[MACE-MPA-0 (machine-learned potential)] GeAs2S2Te2 (space group I-4m2): volume = 24 Å³ per atom
[PBE+D3(BJ)] 2H-plumbous iodide, (0001) plane strained biaxially by -1.5%: energy relative to the unstrained cell = 1.590 meV/atom, mean in-plane stress, positive in tension = -0.414 GPa
[PBE] Na2Al2SiPb (space group P4mm): volume = 24 Å³ per atom
[Tersoff (force field)] ordered Si0.5Ge0.5 (space group Imm2), uniaxially strained by +0.8% along [100]: energy relative to the unstrained cell = 0.612 meV/atom, uniaxial stress, positive in tension = 1.154 GPa
[MACE-MPA-0 (machine-learned potential)] CrNb2N3 (space group I4/mmm) (remark: not the ground state): elastic constant C11 = 353.0 GPa, elastic constant C12 = 313.6 GPa, elastic constant C13 = 152.1 GPa, elastic constant C33 = 466.8 GPa, elastic constant C44 = -32.11 GPa
[PBEsol] Sr2CaOsO6 (space group Fm-3m): density = 6.035 g/cm³, mean distance to the nearest neighbour = 2.137 Å, lattice constant a = 8.203 Å, mean distance from the Ca site to its 6 nearest neighbours = 2.192 Å
[PBEsol] Ga6PAs5 (space group P3m1), +2.4% biaxial strain in the (10-10) plane: volume = 23 Å³ per atom
[PET-MAD-S 1.6 (machine-learned potential)] ordered Zr0.5Ti0.5VSi2 (space group Pmmm): energy of formation = -0.3 eV per atom
[PBEsol] Y2ScAlO6 (space group P-6m2), (0001) plane strained biaxially by +1%: strain normal to the (0001) plane = -1.008 %
[PBE] ordered Sn0.1Si0.9 (space group I-4) (remark: doubtful): mean electron mass = 0.27 electron masses
[SevenNet-l3i5 (machine-learned potential)] Cs2Pb2ClBr5 (space group Fmm2) (remark: without LO-TO splitting): top optical phonon = 166 cm⁻¹
[MACE-MPA-0 (machine-learned potential)] HgSTe4 (space group Pmmn) (remark: without LO-TO splitting): top optical phonon = 205 cm⁻¹